| formula | system | theory | A_iso(¹³C) [MHz] | dipolar part of the ¹³C hyperfine interaction, (A∥ − A_iso)/2 [MHz] | site spin magnetisation (Voronoi-cell integration) [electrons] |
|---|---|---|---|---|---|
| diamond (C) | Nᵢ, charge 0, spin 1/2, about C2v symmetry, nucleus: C with 4 C at 1.42 to 1.58 Å, 1.42 Å from the atom with the most spin, mean of 2 alike | PBEsol on HSE06 geometries | -18.8 | -1.60 | 0.007 |
| 4H-SiC | V(Si)–F(C) center, 4H polytype, charge 0, spin 1/2, on the hexagonal site of C and the quasi-cubic site of Si, about C1 symmetry, nucleus: C with 4 Si at 1.88 to 1.90 Å, 2.93 Å from the atom with the most spin | DD-PBE0 on HSE06 geometries | 13.0 | 5.80 | 0.049 |